Computed values

[DD-PBE0 on HSE06 geometries] 4H-SiC (P63mc), Mg on Si's site next to P on C's site, 4H polytype, charge +2, spin 3/2, on the quasi-cubic site of C and the quasi-cubic site of Si, about C3v symmetry, nucleus: P with 3 Si at 2.17 Å and 1 Mg at 2.39 Å, part of the defect, 3.18 Å from the atom with the most spin (remark: the isotropic part lacks core polarization): isotropic hfcc a(³¹P) = 123 MHz, ³¹P dipolar HFC A_dip (A∥ = A_iso + 2A_dip) = 25.6 MHz